First-principles data

## amorphous 2:1:2 indium-gallium-zinc oxide, O atom (neighbours Zn at 1.99 Å (which has 4 O), In at 2.18 Å (4 O), In at 2.24 Å (5 O), In at 2.31 Å (6 O)), defect-free quenched configuration #6, spectral broadening 1 eV, measured ZnO peak used as the energy calibration standard
LAK with a full core hole on r²SCAN geometries results
remark: such values missed their lab check; a learned potential made the glass
leading-edge position of the O K-edge XAS at σ_abs = 0.25 Mb: 531.74 eV
O K-edge XAS centroid (528–548 eV): 537.97 eV
X-ray absorption peak energy Ep (O K edge, 1st of 2 peaks): 533.2 eV
E_peak (O K-edge XAS, 2nd of 2 peaks): 535.7 eV

## amorphous 1:4:1 indium-gallium-zinc oxide, O atom (neighbours Ga at 1.80 Å (which has 4 O), Ga at 1.81 Å (4 O)), quenched sample #4, defects: none, rearranged to lower energy, broadening: 1 eV, energy calibration: measured ZnO peak
r²SCAN with half a core hole results
remark: such values missed their lab check; a learned potential made the glass
leading-edge position of the O K-edge XAS at σ_abs = 0.25 Mb: 532.28 eV
O K-edge XAS centroid (528–548 eV): 538.81 eV
X-ray absorption peak energy Ep (O K edge, 1st of 2 peaks): 535.1 eV
E_peak (O K-edge XAS, 2nd of 2 peaks): 537.8 eV

## amorphous indium-gallium oxide (1:2 In:Ga), O atom (neighbours Ga at 1.84 Å (which has 4 O), Ga at 1.90 Å (4 O), In at 2.11 Å (5 O); 2.45 Å from the defect) at an O vacancy (charge +2; the missing O was bonded to 2 In and 2 Ga; nearest metals Ga at 2.3 Å, In at 2.4 Å, Ga at 2.4 Å, In at 2.4 Å and Ga at 3.3 Å), spectral broadening 1 eV, measured ZnO peak used as the energy calibration standard
LAK with a full core hole on r²SCAN geometries results
remark: such values missed their lab check; a learned potential made the glass
leading-edge position of the O K-edge XAS at σ_abs = 0.25 Mb: 532.19 eV
O K-edge XAS centroid (528–548 eV): 538.47 eV
X-ray absorption peak energy Ep (O K edge, 1st of 4 peaks): 533.8 eV
E_peak (O K-edge XAS, 2nd of 4 peaks): 535.2 eV
O K-edge photoabsorption peak location (no. 3 of 4): 537.0 eV
energy position of peak 4 of 4 in the O K-edge X-ray absorption near-edge structure: 538.7 eV

## amorphous gallium-zinc oxide (1:5 Ga:Zn), O atom (neighbours Ga at 1.88 Å (which has 4 O), Zn at 1.94 Å (4 O), Zn at 2.00 Å (4 O), Zn at 2.01 Å (4 O)), defect-free quenched configuration #7, spectral broadening 1 eV, measured ZnO peak used as the energy calibration standard
r²SCAN with a full core hole results
remark: such values missed their lab check; a learned potential made the glass
leading-edge position of the O K-edge XAS at σ_abs = 0.25 Mb: 532.94 eV
O K-edge XAS centroid (528–548 eV): 538.67 eV
E_peak of the O K-edge absorption (single peak): 536.7 eV